Simulation summary

| Formula | Space group | Method | Density ρ [g/cm^3] | E_compound − E_competing phases [meV/atom] | Crystal binding energy relative to isolated atoms [eV per atom] | Total density of states (TDOS) at E_F [per eV per atom] |
|---|---|---|---|---|---|---|
| Ga2RuO6 | P321 | DFT (r2SCAN) | 6.17 | 86 | 4.70 | 0.24 |